4H-carborundum, at 7.5 gigapascals by DFT-r2SCAN -> volume change -3.057 %
ordered BCl1.5I1.5 in P-6, No. 174, at 1.5 gigapascals by HSE06+D3 -> volume change -20.64 %
LaOBr (lanthanum oxide bromide) in P4/nmm, No. 129, at 1.5 gigapascals by DFT-r2SCAN -> volume change -3.577 %
HfSiC2 in P6_3mc, No. 186, at 2.5 gigapascals by DFT-r2SCAN -> volume change -1.380 %
Pb5Se4Te in R-3m, at 6 GPa by DFT-r2SCAN -> volume change -9.350 %
ordered NaIn0.5Ga0.5Se2 in I-4, No. 82, at 1.5 gigapascals by DFT-HSE06 -> volume change -5.573 %
Cs2PdF6 in P-3m1, No. 164, at 10 gigapascals by DFT-r2SCAN -> volume change -18.84 %
CsRbBr2F2 in I4mm, at 2 GPa by DFT-r2SCAN -> volume change -7.691 %
SnSi3 in P-4m2, at 0.5 GPa by DFT-r2SCAN -> volume change -0.633 %
ordered NbGa0.5Al1.5 in R-3m, No. 166, at 3 gigapascals by DFT-r2SCAN -> volume change -1.894 %
CaGa3Al in I4mm, No. 107, at 4 gigapascals by DFT-r2SCAN -> volume change -5.686 %
Ti2TaS5Se in P3m1, at 6 GPa by r2SCAN+D3(BJ) -> volume change -9.821 %
Cd3ZnS2Te2 in P3m1, at 1.5 GPa by DFT-HSE06 -> volume change -2.810 %
SrRh2B2N in I4/mmm, No. 139, at 5 gigapascals by DFT-r2SCAN -> volume change -2.503 %
wurtzite cadmium(II) selenide, at 1 gigapascals by DFT-r2SCAN -> volume change -1.831 %
In3P2Sb in I-4m2, No. 119, at 1 gigapascals by DFT-r2SCAN -> volume change -1.643 %